Calculated properties

We ran r2SCAN on HSE06 geometries on the Y_Ge defect in diamond-cubic Ge (at the measured lattice, charge 0, spin 1/2, about C3v symmetry, nucleus: Y with 10 Ge at 2.69 to 3.58 Å, part of the defect, 3.58 Å from the atom with the most spin) (remark: this charge is never the stable one; probably depends on the cell's size; sensitive to the k-mesh; the isotropic part lacks core polarization) and found that its isotropic part of the ⁸⁹Y hyperfine tensor is -48.2 MHz and its anisotropic ⁸⁹Y hyperfine parameter b (A∥ = a + 2b) is -1.12 MHz.
We ran r2SCAN-D4//ωB97X-D3(BJ) on the homogeneous gas reaction in which WHBr₄ and BH₃ swap ligands to yield WH₂Br₃ and BH₂Br (remark: not checked against measurements; strong spin-orbit coupling is left out) and found that its 298 K reaction enthalpy is -1.8 kJ mol⁻¹.
When the gas-phase dissociative electron attachment e⁻ + SiEt4 → SiEt3 + C2H5⁻ is calculated with CCSD(T)//ωB97X-D3(BJ) (remark: not checked against measurements), the thermochemical onset at 0 K is 4.01 eV.
When Mg on Si's site next to Mg on Si's site in 4H-SiC (P63mc) (4H polytype, charge -1, spin 3/2, on the hexagonal site of Si and the quasi-cubic site of Si, about C1 symmetry) is calculated with r2SCAN on HSE06 geometries (remark: such values missed their lab check; not corrected for spin contamination; values under 150 MHz may be the supercell's), the DSS is 533 MHz and the magnitude of the zero-field splitting parameter E (spin-spin contribution only) is 144 MHz.
When an O atom (bonded to 3 In; to 4 In without the defect; 1.82 Å from the defect) at interstitial H (charge -1; as a hydroxyl; nearest metals In at 2.7 Å, In at 2.7 Å, In at 2.7 Å, In at 2.8 Å and Ga at 3.1 Å) in amorphous 3:1:1 indium-gallium-zinc oxide is calculated with HSE06 on r2SCAN geometries (remark: such values missed their lab check; a learned potential made the glass; metals trap two of the electrons, and in HSE06 such forms are almost never as stable as charge +1; includes a lasting rearrangement of the glass), the ¹⁷O QCC (C_Q) is -2.98 MHz.
When the aqueous hydrolysis of the silicon model compound SiH(SiH₃)₂-SiH₃ at the Si-Si bond (in pure water, 4 extra waters treated explicitly, associative pathway other than the most favorable one found) is calculated with PBE0-D3(BJ)/SMD//B3LYP-D4 (remark: this method missed its lab check), the Gibbs free energy barrier at 25 °C (largest rise from the reactants or any preceding minimum) is 144.6 kJ mol⁻¹.
We ran HSE06 on r2SCAN geometries on an In atom (bonded to 5 O; 3.79 Å from the defect) at an O vacancy holding one H (charge -1; as H on metal; the missing O was bonded to 4 In; nearest metals In at 1.7 Å, In at 1.8 Å, In at 2.2 Å, In at 2.4 Å and Zn at 3.2 Å) in amorphous 5:1:3 indium-gallium-zinc oxide (remark: such values missed their lab check, which had only other elements; a learned potential made the glass; it may ionize in a larger cell; metals trap two of the electrons, and in HSE06 such forms are almost never as stable as charge +1) and found that its ¹¹⁵In nuclear quadrupole coupling constant (C_Q) is 124 MHz.
We ran DFT-r2SCAN on an O atom (bonded to 1 Ga and 3 Zn; 2.28 Å from the defect) at interstitial H (charge -1; as H on metal; nearest metals Ga at 1.5 Å, Zn at 2.1 Å, Ga at 2.7 Å, Zn at 2.9 Å and Ga at 3.1 Å) in non-crystalline Ga-Zn oxide of metal composition Ga:Zn = 1:1 (remark: such values missed their lab check; a learned potential made the glass; usually not the lowest form at this charge; includes a lasting rearrangement of the glass; the sign means little, as η is near 1) and found that its ¹⁷O QCC (C_Q) is 2.25 MHz and its electric-field-gradient (EFG) asymmetry η is 0.90.
We ran DFT-HSE06 on N_O–Al_Ge in alpha-quartz GeO₂ (#152) (charge +1, spin 1/2, about C1 symmetry, nucleus: Ge with 3 O at 1.72 to 1.77 Å and 1 N at 1.92 Å, 1.92 Å from the atom with the most spin) and found that its ⁷³Ge NQCC (eQV_zz/h) is 29.7 MHz, its EFG asymmetry (Vxx − Vyy)/Vzz is 0.19, its site spin magnetisation (Voronoi-cell integration) is 0.005 electrons, its s-orbital spin population in the atom's PAW sphere is -0.003 electrons, its p-orbital spin population in the atom's PAW sphere is -0.006 electrons and its d-projected spin magnetization within the atom's PAW sphere is 0.006 electrons.
We ran a mean-field microkinetic model on rev-vdW-DF2 (worse than guessing on published processes) on Mo deposition on an Mo(110) substrate by thermal ALD with sequential exposures to Mo(CO)₆ and then HCHO (doses: 10 Pa for 2 s then 100 Pa for 10 s, with 5 s purges) (remark: this model missed its lab check; the model has no sink for the precursor's carbon, so any that stays limits growth; saturation is unsure, as dense layers rebuild the surface; unlimited, CVD-like growth from an endless supply of gas, with solid C favoured; not yet steady) and found that its net Mo gain per ALD cycle at a substrate temperature of 400 °C is 1300 atoms/nm².
We ran r2SCAN ΔSCF on r2SCAN+rVV10 geometries on a surface Zn atom (bonded to 4 O; 1.2 Å below the adsorbate-free surface's top heavy atom; one of 4 alike) beside reacted SiH2Cl2 (split into ClH2Si (on O) and Cl (on Zn)) on hydroxylated wurtzite ZnO(0001) (5.6 bridging OH/nm²) (at a coverage of 0.92/nm²) (remark: its lab check passed, but had no case like this; the slab has an unscreened polarization field; the slab's own field lowers the top's lines by roughly 0.2 eV against the substrate's; other products may be lower) and found that its Zn 2p3/2 binding energy shift relative to the substrate peak is 0.31 eV and its initial-state contribution to the Zn 2p3/2 core-level shift relative to the substrate peak is 0.11 eV.
When an O atom (bonded to 1 In, 1 Ga and 1 Zn at 1.86 to 2.08 Å) in amorphous 2:1:2 indium-gallium-zinc oxide (quenched structure 5, no defects) is calculated with HSE06 on r2SCAN geometries (remark: such values missed their lab check; a learned potential made the glass), the ¹⁷O QCC (C_Q) is 6.03 MHz.